Calculated properties

[optB88-vdW//rev-vdW-DF2] reaction Ru(C6H6)(tmm)* → Ru(cyclo[CCHCHCHCHCH])(tmm)* + H* on Ru(0001) precovered with 10.1 H per nm², 1.59 nm² cell, tmm: trimethylenemethane (remark: the same calculation in rev-vdW-DF2 missed its lab check on clean surfaces' barriers; the barrier may be too high, as the path starts above the reactants' lowest state; the search may have missed a lower arrangement of the layer): energy barrier for the surface reaction from the adsorbed initial state = 0.70 eV, ΔΔE_TS (covered − clean, each vs. gas phase) = 0.18 eV
[optB88-vdW//rev-vdW-DF2] reaction Rh(C2H4)2(acac)* → Rh(CH3C(O)CHC(CH2)O)(C2H4)2* + H* on Rh(211) precovered with 7.9 O per nm², 1.78 nm² cell, acac: acetylacetonate (remark: the same calculation in rev-vdW-DF2 missed its lab check on clean surfaces' barriers; the surface itself rearranges): energy barrier for the surface reaction from the adsorbed initial state = 1.67 eV